Calculated properties

Cu2ZnSiS4 (space group Pmn21) by HSE06 with spin-orbit coupling where it matters, averaged at 300 K, over all directions => direction-averaged hole mass from HSE06 1.05 m₀
BaYCuTe3 (space group Cmcm, #63) by HSE06 with spin-orbit coupling where it matters, averaged at 300 K, over all directions => direction-averaged hole mass from HSE06 0.38 m₀
CuHgInTe3 (space group Cm) by HSE06 with spin-orbit coupling where it matters, averaged at 300 K, over all directions => direction-averaged hole mass from HSE06 0.38 m₀
AgMg2InS4 (space group Cm) by HSE06 with spin-orbit coupling where it matters, averaged at 300 K, over all directions => direction-averaged hole mass from HSE06 1.03 m₀
beryllium diphosphide (space group C2/c, #15) by HSE06 with spin-orbit coupling where it matters, averaged at 300 K, over all directions => direction-averaged hole mass from HSE06 0.42 m₀
InAl3As4 (space group P-43m) by HSE06 with spin-orbit coupling where it matters, averaged at 300 K, over all directions => direction-averaged hole mass from HSE06 0.60 m₀
HgCd2Te3 (space group Cc) by HSE06 with spin-orbit coupling where it matters, averaged at 300 K, over all directions => direction-averaged hole mass from HSE06 0.48 m₀
wurtzite-stannite Cu2CdSiSe4 by HSE06 with spin-orbit coupling where it matters, averaged at 300 K, over all directions => direction-averaged hole mass from HSE06 0.76 m₀
Cu2InBTe4 (space group I-4, #82) by HSE06 with spin-orbit coupling where it matters, averaged at 300 K, over all directions => direction-averaged hole mass from HSE06 0.41 m₀
InGaN2 (space group Pmc21) by HSE06 with spin-orbit coupling where it matters, averaged at 300 K, over all directions => direction-averaged hole mass from HSE06 0.89 m₀
Ge5Te4S (space group Imm2) by HSE06 with spin-orbit coupling where it matters, averaged at 300 K, over all directions => direction-averaged hole mass from HSE06 0.13 m₀
Ag2CdSnSe2S2 (space group Pc), carriers: holes by HSE06 with spin-orbit coupling where it matters, averaged at 300 K, over all directions => direction-averaged hole mass from HSE06 1.00 m₀
chalcopyrite silver gallium ditelluride by HSE06 with spin-orbit coupling where it matters, averaged at 300 K, over all directions => direction-averaged hole mass from HSE06 0.36 m₀
Ag2In2Te3S (space group C2, #5) by HSE06 with spin-orbit coupling where it matters, averaged at 300 K, over all directions => direction-averaged hole mass from HSE06 0.46 m₀
BaCaSn (space group Pnma, #62) by HSE06 with spin-orbit coupling where it matters, averaged at 300 K, over all directions => direction-averaged hole mass from HSE06 0.66 m₀
Ag2MgSiTe4 (space group I-42m, #121) by HSE06 with spin-orbit coupling where it matters, averaged at 300 K, over all directions => direction-averaged hole mass from HSE06 0.49 m₀
SrCu2GeSe4 (space group Ama2, #40) by HSE06 with spin-orbit coupling where it matters, averaged at 300 K, over all directions => direction-averaged hole mass from HSE06 0.93 m₀
Ag2BeSiTe4 (space group I-4, #82) by HSE06 with spin-orbit coupling where it matters, averaged at 300 K, over all directions => direction-averaged hole mass from HSE06 0.40 m₀
In2SnTe (space group I-42d, #122) by HSE06 with spin-orbit coupling where it matters, averaged at 300 K, over all directions => direction-averaged hole mass from HSE06 0.49 m₀
InAlP2 (space group P-4m2) by HSE06 with spin-orbit coupling where it matters, averaged at 300 K, over all directions => direction-averaged hole mass from HSE06 0.51 m₀
Zn2Sn2Sb3P (space group C2, #5) by HSE06 with spin-orbit coupling where it matters, averaged at 300 K, over all directions => direction-averaged hole mass from HSE06 0.19 m₀
Tl2HgSnSe4 (space group I-42m, #121) by HSE06 with spin-orbit coupling where it matters, averaged at 300 K, over all directions => direction-averaged hole mass from HSE06 0.60 m₀
ZnAl2Te4 (space group I-4) by HSE06 with spin-orbit coupling where it matters, averaged at 300 K, over all directions => direction-averaged hole mass from HSE06 0.63 m₀
SrSnS3 (space group Pnma) by HSE06 with spin-orbit coupling where it matters, averaged at 300 K, over all directions => direction-averaged hole mass from HSE06 0.94 m₀